DFT results

We ran SCAN on Al$_3$BP$_4$ in No. 186 (remark: doubtful: it includes the strain energy of another functional's geometry) and found that its enthalpy of mixing ΔH$_{mix}$ from the P63mc end members BP and AlP is 140.3 meV atom⁻¹.